First-principles data

[PET-OMat-S (machine-learned potential)] YMn2O6 (P-31m, #162) (remark: without LO-TO splitting): maximum zone-center phonon frequency (no LO-TO splitting) = 656 cm-1
[PET-OMat-S (machine-learned potential)] BaLa2MgS5 (I4/mcm, #140) (remark: without LO-TO splitting): maximum zone-center phonon frequency (no LO-TO splitting) = 427 cm-1
[SevenNet-0 (machine-learned potential)] La2Si2O7 (P21) (remark: without LO-TO splitting): maximum zone-center phonon frequency (no LO-TO splitting) = 892 cm-1
[MACE-MPA-0 (machine-learned potential)] tungsten trioxide (P6/mmm, #191) (remark: without LO-TO splitting): maximum zone-center phonon frequency (no LO-TO splitting) = 814 cm-1
[PET-OMat-S (machine-learned potential)] CuNi3S4 (P-43m) (remark: without LO-TO splitting): maximum zone-center phonon frequency (no LO-TO splitting) = 317 cm-1
[PBEsol+D3(BJ)] Ca2MgO3 (P-3m1, #164) (remark: without LO-TO splitting): maximum zone-center phonon frequency (no LO-TO splitting) = 576 cm-1
[PET-OMat-S (machine-learned potential)] Nb2MnRu3 (P4/mmm) (remark: not the ground state; without LO-TO splitting): maximum zone-center phonon frequency (no LO-TO splitting) = 251 cm-1
[EAM (force field)] Ag7Cu (Fm-3m, #225) (remark: without LO-TO splitting): maximum zone-center phonon frequency (no LO-TO splitting) = 189 cm-1
[MACE-MPA-0 (machine-learned potential)] SrPt2GaAl (I-4m2, #119) (remark: without LO-TO splitting): maximum zone-center phonon frequency (no LO-TO splitting) = 241 cm-1
[MACE-MPA-0 (machine-learned potential)] FeNi6Ge (P4/mmm, #123) (remark: without LO-TO splitting): maximum zone-center phonon frequency (no LO-TO splitting) = 266 cm-1
[DFT (PBEsol)] Na4HClBr2 (P2/m) (remark: without LO-TO splitting): maximum zone-center phonon frequency (no LO-TO splitting) = 519 cm-1
[hybrid DFT (HSE06)] Ca6Tl2O (Fm-3m, #225) (remark: without LO-TO splitting): maximum zone-center phonon frequency (no LO-TO splitting) = 284 cm-1